## GaN(10-10), with one OH on each top Ga and one H on each top N, band of the Ga-O stretch of OH bonded to Ga (mixed with the antisymmetric Ga-N stretch of NH bonded to three Ga; 6 modes per cell), 1.0 nm² cell
GGA-PBEsol results
mean length of the bonds involved in the stretch: 1.833 Å

## wurtzite AlN in P6₃mc, hexagonal, H–Mg defect pair (Hᵢ–Mg_Al), spin magnetic moments of 1 and 0 μB in charge states +1 and 0, respectively
HSE results
remark: from an extrapolated curve; such barriers missed their lab check, and real ones can be far lower
Marcus barrier for valence-band hole capture by the 0 charge state: 0.11 eV

## Bi3SbTe6 in R-3m, interstitial C, an ordered alloy, in the growth that favours it most, with chemical potentials relative to the elements of 0 eV for C
r²SCAN+rVV10 with HSE06 band edges results
remark: a lower state may be missing; not checked against measurements
formation energy at the VBM for charge state -2: 4.80 eV
defect formation energy at mid-gap: 4.10 eV

## cubic diamond (C), substitutional Li dopant, charge -2, spin 1/2, about C3v symmetry, nucleus: C with 4 C at 1.49 to 1.55 Å, 1.49 Å from the atom with the most spin, mean of 3 alike
HSE results
isotropic ¹³C hyperfine coupling constant: -14.7 MHz
¹³C anisotropic hyperfine parameter b (A∥ = a + 2b): 1.37 MHz
Voronoi atomic spin population ρ: -0.002 electrons
s-orbital spin population in the atom's PAW sphere: -0.002 electrons
integrated p spin density inside the atomic PAW sphere: -0.008 electrons

## hydroxylated monoclinic HfO₂(001) surface (7.6 bridging OH/nm²), Ti atom (in C9H21O3Ti; bonded to 3 O, and to 3 O of the surface) of the adsorbed product of the step O-H* + Ti(OiPr)4 → O-Ti(OiPr)3* + iPrOH, 0.95 nm⁻² coverage
r²SCAN+rVV10 results
remark: the product may have lower forms
Ti-O bond length (min): 1.82 Å
longest Ti–O bond length: 1.95 Å
closest Ti–O contact distance to the surface: 1.99 Å
maximum bond length r_max(Ti–O_surf): 2.15 Å
height along the surface normal, measured from the adsorbate-free slab's topmost heavy atom: 0.9 Å

## amorphous Ga-Zn-O with Ga:Zn = 1:1, Zn atom (neighbours O at 1.90, 2.05 and 2.09 Å; nearest metal Zn at 2.65 Å; 1.9 Å from the defect) at an O vacancy holding one H (charge 0; as H on metal; the missing O was bonded to 1 Ga and 3 Zn; nearest metals Zn at 1.8 Å, Ga at 1.9 Å, Zn at 1.9 Å, Zn at 2.0 Å and Zn at 3.7 Å)
r²SCAN results
remark: not checked against measurements; a learned potential made the glass; it may ionize in a larger cell; the isotropic part lacks core polarization; this form is never the stable one in HSE06
⁶⁷Zn isotropic hyperfine parameter A_iso: 378 MHz
⁶⁷Zn hyperfine coupling Axx (smallest-magnitude principal value): 366 MHz
zinc-67 principal hyperfine parameter A of intermediate magnitude: 368 MHz
principal ⁶⁷Zn HFCC (largest in magnitude): 399 MHz

## diamond cubic Si, Te–Se defect pair (Te_Si–Se_Si), charge 0, atom: Si with 3 Si at 2.33 to 2.34 Å and 1 Te at 2.57 Å, 2.6 Å from the defect
HSE06 ΔSCF on r²SCAN geometries results
remark: such values missed their lab check; one k-point can split like atoms by about 0.3 eV; the frozen core may make Si's shifts 10 to 20% too large; less sure, as charge may have moved towards the hole
Si 2p XPS chemical shift relative to the defect-free host: 0.35 eV

## reaction Hf(CH3)Cp2* → Hf(CH3)(Cp)* + (Cp)* on Hf/N-terminated HfN(100)
r²SCAN+rVV10//rev-vdW-DF2 results
remark: this method puts whole depositions too far uphill
ΔE of reaction with adsorbates at infinite separation: -0.85 eV

## OCHCH₂CO adsorbate on Ir(100)
optB88-vdW//rev-vdW-DF2 results
remark: the same calculation in rev-vdW-DF2 missed its lab check
reaction energy to form it from the gases H₂O, CH₄ and H₂: 2.90 eV

## amorphous In-Ga-O with In:Ga = 1:5, Ga atom (bonded to 5 O at 1.91 to 2.17 Å), quenched structure 8, no defects
LAK on r²SCAN geometries results
remark: such values missed their lab check; a learned potential made the glass
⁷¹Ga QCC (C_Q): 16.7 MHz

## wurtzite CdS, Ag interstitial
DD-RSH-CAM results
remark: a lower state may be missing; this method missed its lab check
highest stable charge q: 1 e
lowest thermodynamically stable charge state: 0.00 e

## interstitial N at the coincidence interface of tetragonal MoSi2(110) with O-terminated α-quartz SiO2(0001), interfacial solute density of one atom per 1.59 nm², 9:7 surface cells in coincidence at 19°, SiO₂ side strained by 4.4% and 4%
GGA-PBEsol results
remark: the same calculation in r2SCAN missed its lab check; an idealized interface, with no sites tried inside the SiO2; the partner has distorted; the conductor would break within itself first; the fracture surfaces are metastable; the bare oxygen-rich face may have a lower form
Rice-Wang ΔW_sep per solute, solute retained on the cleaved MoSi₂ surface (< 0 embrittling): -0.44 eV

## MnBr(H₂O)₅⁺ (aq), octahedral sextet, five unpaired electrons
B3LYP-D4/C-PCM with no outer waters results
bond distance d(O–H) for the H with the most positive atomic charge: 0.971 Å
vibrational zero-point energy: 315.7 kJ mol⁻¹
CN_Mn: 6

## aqueous conversion of [Ce(C2H6O2)(H2O)6]³⁺ (dodecahedral, doublet, ligand bound by 2 alcohol OH, protonated at coordinated alcohol O ×2) to [Ce(C2H6O2)(H2O)8]³⁺ (capped square antiprismatic, doublet, ligand bound by 1 alcohol OH, protonated at alcohol O and coordinated alcohol O), balanced by liquid water; ligand, in any protonation state: ethylene glycol
ωB97M-V/SMD//B3LYP-D4 with 12 explicit outer waters and a learned potential's vibrations results
remark: not checked against measurements; unsure by about 10 kJ/mol
standard Gibbs free energy change at 25 °C: 21.0 kJ mol⁻¹

## monoclinic ZrO₂, N replacing O, O site surrounded by 3 Zr atoms averaging 2.09 Å away, m_tot(q = +4) = 1 μB, m_tot(q = +3) = 0 μB, q = +4 not in its ground-state configuration
DD-r²SCAN results
remark: it has rearranged away from the named sites; one charge is never the lowest (negative U); the spin is unsure; such values missed their lab check
ΔE_rel at q = +4, initial geometry q = +3: 1.38 eV
Huang–Rhys S of the final charge state +4 after a vertical transition at the geometry of charge state +3: 27
ħω_eff, charge state q = +4, along the +4/+3 configuration coordinate: 46 meV
ΔE_rel at q = +3, initial geometry q = +4: 1.35 eV
Huang–Rhys S of the final charge state +3 after a vertical transition at the geometry of charge state +4: 28
ħω_eff, charge state q = +3, along the +4/+3 configuration coordinate: 43 meV

## hexagonal La₂O₃, Sr–Si defect pair (Sr_La–Si_La), C1-symmetric defect with net charge -2
HSE06 at r²SCAN's lattice results
remark: the structure may be metastable in r2SCAN
average Si–O bond length over 2 bonds to the defect Si: 1.713 Å

## HfO₂-covered GaN(0001), O vacancy (charge +2; 2.5 Å into the amorphous HfO2 from the interface at the Ga face (0001) of GaN; nearest its centre are O at 2.1 Å, O at 2.1 Å and O at 2.3 Å) in a stack
PBEsol on HSE06 geometries results
remark: atoms' shifts narrowly missed their lab check; one small model of the interface
defect-induced O 1s BE shift in the initial-state approximation (one atom, 3.4 Å from the defect center): 0.13 eV
defect-induced Hf 4f BE shift in the initial-state approximation (one atom, 3.4 Å from the defect center): 0.19 eV
defect-induced O 1s BE shift in the initial-state approximation (one atom, 3.7 Å from the defect center): 0.39 eV
defect-induced Ga 2p BE shift in the initial-state approximation (one atom, 3.7 Å from the defect center): 0.46 eV

## beta-Ga₂O₃, Mo replacing Ga, charge 0, spin 3/2, on the Ga site with 6 O at a mean 2.00 Å, about Cs symmetry, nucleus: Ga with 4 O at 1.83 to 1.86 Å, 3.33 Å from the atom with the most spin
HSE results
remark: the isotropic part lacks core polarization
⁶⁹Ga principal hyperfine coupling constant (smallest in magnitude): 14.2 MHz
⁶⁹Ga principal hyperfine coupling constant (second largest in magnitude): 14.6 MHz
gallium-69 hyperfine parameter along the principal axis of strongest coupling: 16.7 MHz

## wurtzite BeO in P6₃mc, hexagonal, Pd interstitial, atoms exchanged with reservoirs of the pure elements
r²SCAN with HSE06 band edges results
remark: a lower state may be missing; not checked against measurements
defect formation energy at mid-gap: 10.91 eV
defect charge state q (EF at midgap): 0.00 e

## gaseous RhHCl2, name: dichlorohydridorhodium
binary-encounter-Bethe (BEB) theory on G0W0 levels//ωB97X-D3(BJ) results
remark: not checked against measurements; a ground state's spin is unsure
peak electron-impact TICS: 12.8 Å²
electron kinetic energy at the ionisation cross-section peak (E_peak): 73 eV

## SiO2 on Si(111) (model 2), O atom (bonded to 2 Si at 1.60 to 1.62 Å with an angle of 161°; 4.1 Å from the defect's centre; 1.9 Å into the amorphous SiO2 from the interface) at a Si dangling bond (backed by three Si, a centre of the Pb family) (charge 0; spin moment 1 μB; 1.1 Å into the Si from the interface) in a stack
HSE06 ΔSCF results
remark: atoms' shifts narrowly missed their lab check; one small model of the interface; the mean of any spin-split line
change in the same atom's O 1s binding energy on introducing the defect: -0.01 eV

## Al vacancy near the interface of a SiO₂ layer on the polar faces of Al₀.₂₅Ga₀.₇₅N, 0.6 Å into the Al0.25Ga0.75N from interface 1, the metal face, (0001), of Al0.25Ga0.75N against SiO2, at a site bonded to 3 N + 1 O, Fermi level at the VBM of Al0.25Ga0.75N, against fcc Al
HSE results
remark: one site in one model; the defect moves or rebonds away from this site; includes a wider rearrangement of the stack; not converged with the cell's size; a hybrid's energy for a metal is a doubtful reference; not checked against measurements
defect formation energy in charge state +3: 2.92 eV

## gas-phase dissociation GeCl2(NMe3) → GeCl(NMe3) + Cl
CCSD(T)//ωB97X-D3(BJ) results
remark: not checked against measurements
energy required to break the bond at T = 0 K: 4.15 eV

## amorphous In-Ga-Zn oxide (In:Ga:Zn = 1:4:1), Ga atom (bonded to 4 O; 2.98 Å from the defect) at an O vacancy holding one H (charge -1; as H on metal; the missing O was bonded to 2 Ga and 1 Zn; nearest metals Ga at 1.3 Å, Ga at 1.7 Å, Zn at 2.1 Å, Ga at 3.0 Å and Ga at 3.5 Å)
r²SCAN results
remark: not checked against measurements; a learned potential made the glass; metals trap two of the electrons, and in HSE06 such forms are almost never as stable as charge +1; without the cell's charged background, about 0.2 eV higher per unit of positive charge; with the core hole its sign may differ
Ga 1s binding energy shift in the initial-state approximation, relative to the Ga mean in the pristine film: -0.32 eV
initial-state ΔBE(Ga 1s) vs. the same atom without the defect: -0.12 eV